formula & space group & functional & remark & formation energy [eV/atom] \\
\hline
SnGeSb2Te5 & Cm & DFT (PBEsol) & doubtful: it includes the strain energy of another functional's geometry & -0.10 \\